| Compound | Symmetry | System | Method | Remark | Result |
|---|---|---|---|---|---|
| BAs | F-43m | intrinsic stacking fault on (111) | LDA on r²SCAN geometries | - | fault-induced potential step ΔV (electron potential energy), crossing towards the cation face -0.061 eV |
| N on O's site in amorphous InGaZnO4 of low density (5.24 g/cm³) | - | at an O site originally bonded to Ga at 1.87 Å, In at 2.11 Å, In at 2.15 Å, Fermi level at the conduction band minimum, against ½N2 and ½O2 | HSE06 hybrid DFT | a learned potential made the glass; not checked against measurements, and a related check on crystals missed; one site in one model | energy of formation for charge state +1 5.62 eV; energy of formation for charge state -1 3.27 eV |